Computed values

W at the Σ13 (431)[-111] STGB in fcc Cu (one segregated atom for every 0.98 nm² of boundary) was studied in DFT-PBEsol (remark: only its sign in r2SCAN was checked against measurements), where its solute-induced change in the work of separation per solute atom in the Rice-Wang model, lowest-energy site on either fracture surface (negative = embrittling) equals 0.09 eV.